Task: estimate the r2SCAN+D3(BJ) result for Na$_2$AgAuF$_8$ [Fmmm].
Answer: volume 13.2 Å³ per atom